Computed values

At the PBEsol level, Tl3CeF6 in Fm-3m (at 1 GPa) shows a net magnetic moment of 0.08 μB per atom.